Simulation summary

ordinary Ge–Ge bond with 2 extra H atoms near the GeO₂/Ge(001) interface, with the GeO₂ nitrided, depth in Ge = 1.1 Å, relative to interface 2
functional: r2SCAN meta-GGA
remark: one site in one model; one charge is only metastable; the passivant doesn't stay bonded at the defect; its depth differs with its charge; the same calculation in HSE06 missed its lab check
(+4/+3) charge transition level above the Ge VBM: -0.38 eV
(+4/+2) charge transition level above the Ge VBM: -1.38 eV
(+3/+2) charge transition level above the Ge VBM: -2.38 eV
(+2/+1) charge transition level above the Ge VBM: 0.30 eV
(+2/0) charge transition level above the Ge VBM: -0.06 eV